First-principles data

- Zr4SiC2P (P-6m2, no. 187): PBEsol elastic constant C33 307.8 GPa, elastic constant C44 139.9 GPa, Poisson's ratio (Hill) 0.234, polycrystalline longitudinal sound velocity 7.302 km s⁻¹, shear sound speed (polycrystalline) 4.301 km s⁻¹, Θ_D (elastic) 568.0 K
- Zr3S2Se3Te (P3m1, no. 156): r²SCAN+rVV10 elastic constant C33 36.93 GPa, elastic constant C44 10.52 GPa, Poisson's ratio (Hill) 0.224
- MgAs2 (I4122): HSE12s elastic constant C33 90.17 GPa, elastic constant C44 27.71 GPa, Poisson's ratio (Hill) 0.286
- WMo3Ru4 (P-6m2): PBEsol elastic constant C33 585.9 GPa, elastic constant C44 123.7 GPa, Poisson's ratio (Hill) 0.315, polycrystalline longitudinal sound velocity 6.174 km s⁻¹, shear sound speed (polycrystalline) 3.209 km s⁻¹, Θ_D (elastic) 439.9 K
- LaRu2Si2B (P4/mmm): PBEsol elastic constant C33 317.7 GPa, elastic constant C44 85.39 GPa, directionally averaged bare plasma frequency 3.945 eV, in-plane Drude plasma frequency 3.376 eV, Drude plasma frequency for light polarized along c 4.889 eV, bulk resistivity × MFP, directional mean 16.46 10⁻¹⁶ Ω m²
- ZrMoSi (P-62m, no. 189): PBEsol elastic constant C33 252.1 GPa, elastic constant C44 113.2 GPa, Poisson's ratio (Hill) 0.291, polycrystalline longitudinal sound velocity 6.542 km s⁻¹, shear sound speed (polycrystalline) 3.550 km s⁻¹, Θ_D (elastic) 463.8 K
- Al3BN2P2 (P-4m2, no. 115): PBEsol elastic constant C33 210.9 GPa, elastic constant C44 121.7 GPa, Poisson's ratio (Hill) 0.246, calculated Vickers hardness (empirical relation) 13.99 GPa, polycrystalline longitudinal sound velocity 9.675 km s⁻¹, shear sound speed (polycrystalline) 5.616 km s⁻¹
- MgLaZn (P-62m): r²SCAN elastic constant C33 79.71 GPa, elastic constant C44 32.77 GPa, Poisson's ratio (Hill) 0.293, polycrystalline longitudinal sound velocity 3.847 km s⁻¹, shear sound speed (polycrystalline) 2.083 km s⁻¹, Θ_D (elastic) 235.8 K
- SrBaAsCl (R3m, no. 160): PBEsol elastic constant C33 36.44 GPa, elastic constant C44 17.85 GPa, Poisson's ratio (Hill) 0.263, polycrystalline longitudinal sound velocity 3.482 km s⁻¹, shear sound speed (polycrystalline) 1.976 km s⁻¹, Θ_D (elastic) 204.7 K
- LiInO2 (R-3m, no. 166): PBEsol elastic constant C33 143.6 GPa, elastic constant C44 32.14 GPa, Poisson's ratio (Hill) 0.299, polycrystalline longitudinal sound velocity 5.304 km s⁻¹, shear sound speed (polycrystalline) 2.839 km s⁻¹, Θ_D (elastic) 426.0 K
- CdSnPAs (R3m, no. 160): PBEsol elastic constant C33 92.53 GPa, elastic constant C44 17.84 GPa, Poisson's ratio (Hill) 0.327, polycrystalline longitudinal sound velocity 4.025 km s⁻¹, shear sound speed (polycrystalline) 2.040 km s⁻¹, Θ_D (elastic) 227.8 K
- Cu6InSn (P-6m2, no. 187): PBEsol elastic constant C33 227.7 GPa, elastic constant C44 55.93 GPa, Poisson's ratio (Hill) 0.345, polycrystalline longitudinal sound velocity 4.504 km s⁻¹, shear sound speed (polycrystalline) 2.191 km s⁻¹, Θ_D (elastic) 306.1 K